Computed values

A neutral Au interstitial defect (Au_i) in WAs2 [#12] (36-atom cell, W-rich) was studied in DFT (PBEsol), where its E_f equals 4.64 eV.
Within SevenNet-0 (machine-learned potential), a neutral Ca vacancy defect (v_Ca) in Ga4Pd2RuCa [#166] (32-atom cell, from the pure elements) is found to have an E_f of 2.47 eV.
A neutral Au vacancy defect (v_Au) (next to 4 Au, 3 Cu and 5 Pd) in CuAu4Pd3 [#12] (32-atom cell, from the pure elements) was studied in vdW-DF-cx (remark: doubtful: it includes the strain energy of another functional's geometry), where its E_f equals 1.92 eV.
Within r²SCAN+SOC, the neutral Y self-interstitial (Y_i) in Al3GaZn4Y2 [#115] (30-atom cell, from the pure elements) (remark: doubtful: it includes the strain energy of another functional's geometry) is found to have an E_f of 3.88 eV.
A neutral As vacancy defect (v_As) in AlIn3P3As [#25] (32-atom cell, from the pure elements) was studied in r2SCAN meta-GGA, where its E_f equals 2.65 eV.
Within PET-OMat-S (machine-learned potential), a neutral As vacancy in nickeline (NiAs) [P63/mmc] (32-atom cell, Ni-rich) is found to have an E_f of 0.89 eV.
A neutral Se vacancy defect (v_Se) in Pu4SeS3 [#221] (32-atom cell, from the pure elements) was studied in DFT (PBEsol), where its E_f equals 4.36 eV.
A neutral Sc antisite on the Co site (Sc_Co) in SnCoSc2O6 [#146] (40-atom cell, from the pure elements) was studied in r2SCAN meta-GGA, where its E_f equals -5.12 eV.
Within HSE06 hybrid DFT, a neutral Pt vacancy defect (v_Pt) in PtHfTe4 [#164] (24-atom cell, from the pure elements) (remark: doubtful: it includes the strain energy of another functional's geometry) is found to have an E_f of 3.20 eV.
A neutral Si-on-Ir antisite in UIrSi3 [I4mm] (25-atom cell, from the pure elements) was studied in DFT (PBEsol), where its E_f equals 3.17 eV.
A neutral Ge antisite on the Si site (Ge_Si) (site 3 of 6) in Si8CGe7 [#8] (32-atom cell, from the pure elements) was studied in PET-OMat-S (machine-learned potential), where its E_f equals 0.12 eV.
A neutral P antisite on the Ga site (P_Ga) (site 5 of 6) in AlGa6P6As [#160] (42-atom cell, from the pure elements) was studied in r²SCAN+rVV10, where its E_f equals 3.19 eV.